Computed values

According to HSE06 hybrid DFT, Cs$_2$InRhTe$_2$Se$_2$ [R$\bar{3}$m] has a theoretical energy gap of 1.1 eV. At the HSE06 hybrid DFT level, NaAgMoO4 [Imma] shows a theoretical lowest direct bandgap of 3.97 eV and a theoretical E$_{gap}$ with SO coupling of 3.74 eV. According to r2SCAN meta-GGA, a (NH$_4$)$_4$KMgZn$_6$In$_2$F$_{21}$(001) slab [P1] has a surface energy σ of 0.4 J m⁻². According to r2SCAN+rVV10, against HSE06's band edges, iodine-site tellurium in ThPI [R$\bar{3}$m] has a donor depth below E$_c$ of 1.56 eV, an acceptor transition level relative to the valence band maximum of 0.23 eV and an ionisation energy of the defect's deepest level with respect to the closer band edge of 0.23 eV. According to r2SCAN meta-GGA, CoRh$_2$Cd [Fm$\bar{3}$m] has a density ρ of 10.65 g cm⁻³, an energy above the lowest-energy combination of other phases of 134 meV per atom, a cohesive energy of 4.12 eV/atom and a DOS(E$_F$) of 0.94 per eV per atom. Experiment gives Ir3Si (I4/mcm) a density of 18.511 g/cm³ (X-ray). According to r2SCAN meta-GGA, Ir$_3$Si [I4/mcm] has a density ρ of 18.31 g cm⁻³, an energy above the lowest-energy combination of other phases of 29 meV per atom, a cohesive energy of 6.91 eV/atom and a DOS(E$_F$) of 0.58 per eV per atom. At the r2SCAN meta-GGA level, a FeCo$_2$Si$_3$(100) slab [P2$_1$2$_1$2$_1$] shows a surface energy σ of 2.0 J m⁻². At the r2SCAN meta-GGA level, BaY$_4$Pt$_5$ [Pnma] shows a density ρ of 10.40 g cm⁻³, an energy above the lowest-energy combination of other phases of 22 meV per atom, a cohesive energy of 5.93 eV/atom and a DOS(E$_F$) of 0.55 per eV per atom. According to r2SCAN meta-GGA, W$_2$ReSi$_6$ [Fmmm] has a V/N of 13 Å³ per atom. According to r2SCAN meta-GGA, CsTa₂O₂ [I4/mmm, #139] has a V/N of 19 Å³ per atom. At the r2SCAN meta-GGA level, a CoNi$_3$Si$_8$(111) slab [Pm$\bar{3}$m] shows a r²SCAN adsorption energy E$_{ads}$ of molecularly adsorbed H$_2$O of -0.27 eV. At the r2SCAN+rVV10 level, PdNb$_7$S$_{16}$ [Pmma] shows a formation energy per atom of -1.1 eV/atom. According to r2SCAN+rVV10, ZnInGa$_2$As$_3$Te [Cmc2$_1$] has a formation energy per atom of -0.4 eV/atom. According to r2SCAN meta-GGA, TaNi$_5$Be$_2$ [P4/mmm] has a bulk elastic modulus of 219 GPa. At the HSE06 hybrid DFT level, LaYO$_3$ [R$\bar{3}$] shows a theoretical lowest direct bandgap of 4.78 eV, a theoretical E$_{gap}$ with SO coupling of 4.76 eV, a density ρ of 5.54 g cm⁻³ and an energy above the lowest-energy combination of other phases of 33 meV per atom. At the r2SCAN (on a learned potential's structures, which DFT didn't relax again where its forces were small, with any size correction from that potential's own relaxations) level, Ca$_8$In$_2$O$_{11}$ [C2/m] (remark: here with no correction for the supercell's size) shows an interstitial Cu migration barrier along the lowest-energy path of 1.40 eV. According to r2SCAN meta-GGA, Zr$_{19}$C$_{16}$As$_4$ [R$\bar{3}$m] has a density ρ of 6.65 g cm⁻³, an energy above the lowest-energy combination of other phases of 51 meV per atom, a cohesive energy of 7.18 eV/atom and a DOS(E$_F$) of 0.20 per eV per atom. At the r2SCAN meta-GGA level, Ti$_9$GeS$_{16}$ [P$\bar{3}$m1] shows a bulk elastic modulus of 66 GPa. According to r2SCAN meta-GGA, Na$_3$BeZn$_2$P$_3$ [Cmcm] has a magnetic moment per atom of 0.0 Bohr magnetons per atom. At the r2SCAN meta-GGA level, AuCd-type MoIr shows an elastic shear modulus of 184 GPa and a Young's modulus of elasticity of 465 GPa. At the DFT (PBEsol) level, Ba$_2$BiScO$_6$ [Fm$\bar{3}$m] shows a formation energy per atom of -2.5 eV/atom. At the r2SCAN meta-GGA level, Li$_2$TiN$_2$ [Pmma] shows a magnetic moment per atom of 0.0 Bohr magnetons per atom. According to derived from HSE06, and from the study of self-trapping (r2SCAN, with the carrier's self-interaction removed), with any spin-orbit correction, Cs$_4$NaSnWO$_3$F$_9$ [Pm] has a theoretical energy gap, corrected for any spin-orbit coupling, minus the depth of the self-trapped electron state below the CBM of 1.79 eV. When FePd (L1_0, P4/mmm) is measured, the saturation magnetisation is 1.382 T (298 K). When FePd (P4/mmm) is measured, the ordered moment is 2.9 μB (for Fe, neutron diffraction). At the r2SCAN meta-GGA level, FePd [C2/m] shows a largest atom-resolved magnetic moment of 3.23 Bohr magnetons, a magnetic polarization J of 1.44 T, a modulus of the electron spin polarization P(E$_F$) of 65 % and an energy of the lowest non-ferromagnetic order relative to the ferromagnetic state of 21 meV per magnetic atom. At the r2SCAN+U+rVV10 level, a FeReO$_5$(001) slab [P4/n] shows an ionization potential (IP) of 8.2 eV. According to HSE06 hybrid DFT, Sr$_7$Bi$_2$Sn$_{23}$O$_{32}$ [P1] has a magnetic moment per atom of 0.0 Bohr magnetons per atom. At the r2SCAN meta-GGA level, Ga$_2$SiO$_5$ [C2/c] shows a magnetic moment per atom of 0.0 Bohr magnetons per atom. According to r2SCAN meta-GGA, a SrTa$_2$O$_6$(010) slab [Pbcn] has an ionization potential (IP) of 7.3 eV. At the r2SCAN meta-GGA level, GaRhO$_3$ [R$\bar{3}$] shows a magnetic moment per atom of 0.0 Bohr magnetons per atom. According to r2SCAN+U, Sr12CoMo11O48 [C2] (remark: the magnetic order is undecided) has a largest atom-resolved magnetic moment of 1.76 Bohr magnetons, a magnetic polarization J of 0.03 T and an energy of the lowest non-ferromagnetic order relative to the ferromagnetic state of 0.0 meV per magnetic atom. At the an optimally tuned hybrid level, K$_2$MgP$_2$S$_6$ [P2$_1$/c] shows a theoretical energy gap of 5.2 eV. According to r2SCAN+rVV10, K$_2$Pb$_2$Te$_3$ [C2/c] has a density ρ of 5.36 g cm⁻³, an energy above the lowest-energy combination of other phases of 19 meV per atom and a cohesive energy of 3.01 eV/atom.